- amorphous Al2O3 with a surface fluorine density of 7.2 nm⁻², surface Al atom (bonded to 2 F and O, and to F of the adsorbate; level with the adsorbate-free surface's top heavy atom) beside reacted CF2 (split into CF (on Al and O) and F (on Al)), adsorbate coverage of 0.90 per nm²: HSE06 ΔSCF on r2SCAN+rVV10 geometries (remark: its lab check passed, but had no case like this; one small patch, and a learned potential made the glass; the surface is metastable, as it has a lower form; its calibration, in a metal, may not carry over; other products may be lower) core-level Al 2p3/2 binding energy (from the vacuum level of the adsorbate-free surface, calibrated to one measured line) 81.33 eV
- F-covered AlN(0001) (3 F per 4 topmost Al), surface Al atom (bonded to 3 N; 1.8 Å below the adsorbate-free surface's top heavy atom; one of 2 alike) beside intact adsorbed aniline, adsorbate coverage of 1.00 per nm²: HSE06 ΔSCF on r2SCAN+rVV10 geometries (remark: its lab check passed, but had no case like this; the slab has an unscreened polarization field; the slab's own field lowers the top's lines by roughly 0.55 eV against the substrate's; its calibration, in a metal, may not carry over; a bond of the surface opens) core-level Al 2p3/2 binding energy (from the vacuum level of the adsorbate-free surface, calibrated to one measured line) 80.66 eV
- bare Al(111), surface Al atom (bonded to 8 Al, and to Cl of the adsorbate; 0.1 Å above the adsorbate-free surface's top heavy atom) beside reacted ClF3 (split into Cl (on Al) and 3 × F (on Al)), coverage 0.91 per nm²: r2SCAN ΔSCF on r2SCAN+rVV10 geometries (remark: its lab check passed, but had no case like this; other products may be lower) core-level Al 2p3/2 binding energy (from the Fermi level, calibrated to one measured line) 73.05 eV, core-level Al 2p3/2 binding-energy shift (relative to the substrate's own line) 0.40 eV, initial-state part of the Al 2p3/2 shift (relative to the substrate's own line) 0.48 eV, final-state (screening) part of the Al 2p3/2 shift (relative to the substrate's own line) -0.08 eV